DFT results

crystal  case  theory  mean Bader charge of Nb [e]  mean Bader charge of Zr [e]  mean Bader charge of Ca [e]  mean Bader charge of O [e]
(Ca, Nb) co-doped monoclinic ZrO2 (P21/c) with 6.25% Ca and 12.5% Nb on the cation sites  cell and ions relaxed to zero stress, single Zr26Nb4Ca2O64 SQS cell  r²SCAN+rVV10  2.86  2.68  1.58  -1.32